First-principles data

With PBE0-D3(BJ)//ωB97X-D3(BJ), we obtain for gaseous ZrF(OH) (name: fluoro(hydroxo)zirconium) (remark: not checked against measurements; a ground state's spin is unsure; not a one-electron transition, so may not be a spectrum's first strong band) a vertical ionization energy of 6.93 eV. Calculations on gaseous Al(SiH3)Cl2 (name: dichloro(silyl)aluminium) with ωB97M-V//ωB97X-D3(BJ) (remark: not checked against measurements) yield a vertical ionization energy of 10.45 eV, an adiabatic ionization energy of 9.53 eV, a vertical electron affinity of 0.19 eV, an adiabatic electron affinity of 1.12 eV and an anion vertical detachment energy of 2.06 eV.